First-principles data

According to WC, a thin (0001)-oriented layer of cadmium metastannate (around 15 Å in thickness, indices relative to the ordered structure's axes, outermost Cd exchanged for Mg) has a conduction band minimum below the vacuum level of 4.5 eV.

At the DFT-HSE06 level, a 2D sheet of molybdenum disulfide shows a conduction band minimum below the vacuum level of 4.2 eV.